DFT results

With HSE06, we obtain for the (110) surface of MgLaCuZn (F-43m) (12.2 Å film) (remark: doubtful: it includes the strain energy of another functional's geometry) a surface formation energy of 1.0 J/m^2.
Calculations on an Ir-on-Ga substitution (site 1 of 2) in 2H ε-gallium(II) selenide (1 in 16) with DD-r2SCANH (remark: doubtful: the step to a band edge, which was taken from another method's bands, may not hold here) yield a computed E_gap (HOMO-LUMO) of 0.000 eV.
Calculations on neutral antisite Rh on the Ge sublattice (5-fold site) in ZnRh₄La₂Ge₃ (P-4m2) (30-atom cell) with HSE06 yield a D(E) averaged from about 0.4 eV below to about 0.4 eV above EF of 0.444 states/eV per atom.
With PBEsol, we obtain for a Se-on-Sb substitution (site 1 of 3) in Al₈P₂As₃Sb₃ (Cm) (1 in 12) (remark: doubtful) a substitution energy of -0.6 eV.
Calculations on a Pt-on-Pd substitution (site 3 of 4) in Pd₉ZrCa₂ (P4/mmm) (1 in 18) with HSE06 yield a D(E) averaged from about 0.4 eV below to about 0.4 eV above EF of 0.346 states/eV per atom.
With r2SCAN, we obtain for a (10-10)-oriented surface of AlCo₄W (P-3m1) (12.0 Å film) a net spin moment of 1.1 Bohr magnetons per atom.
With MACE-MPA-0 (machine-learned potential), we obtain for TiTe₄ (P4/mcc) a formation energy per atom of -0.5 eV atom⁻¹.
With SevenNet-0 (machine-learned potential), we obtain for Ba3ScAlO6 (Cmcm) an incompressibility of 94 GPa.
Calculations on the (10-10) surface of Ti2Ni3Cu3 (R32) (5.9 Å film) with HISS yield a vacuum work function of 4.2 eV.
With HISS, we obtain for a P-on-Si substitution (site 5 of 7) in Si₇C (Pm) (7.14% P) a D(E) averaged from about 0.4 eV below to about 0.4 eV above EF of 0.169 states/eV per atom.
With PET-OMat-S (machine-learned potential), we obtain for a (101)-oriented surface of Ru₃VGe₂ (P4/mmm) (8.5 Å film) a surface formation energy of 1.8 J/m^2.
Calculations on a (010)-oriented surface of Sb₄Se₃Te₃ (Immm) (12.1 Å film) with HISS yield a D(E) averaged from about 0.2 eV below to about 0.2 eV above EF of 0.361 states/eV per atom.
Calculations on a Pb-on-Zn substitution in zincblende zinc(II) oxide (12.5% Pb) with WC yield a computed maximum bandgap in the neighbourhood of the Fermi energy of 0.700 eV and a computed E_gap (HOMO-LUMO) of 0.700 eV. Experiment gives undoped ZnO (zinc blende, F-43m) a band gap of 3.27 eV.
Calculations on a (11-20)-oriented surface of Ga₄InAs₃Sb₂ (R3m) (4.2 Å film) with PET-OMAD-S (machine-learned potential) yield a surface formation energy of 0.5 J/m^2.
Calculations on a neutral La monovacancy (site 5 of 5) in AlIn₃La₁₂ (P4/mmm) (32-atom cell, from the pure elements) with BEEF-vdW (remark: doubtful: it includes the strain energy of another functional's geometry) yield an E_form of 1.4 eV.
With r2SCAN, we obtain for VHf₄N₄ (I4/m) an a-axis length of 6.941 Å, a lattice constant c of 4.534 Å, a density ρ of 12.48 g/cc, a ⟨dNN⟩ of 2.172 Å and a shortest interatomic distance of 2.170 Å.